Calculated properties

1. hexagonal ReN [P6$_3$/mmc]: DFT (r2SCAN) average volume per atom 10.6 Å³/atom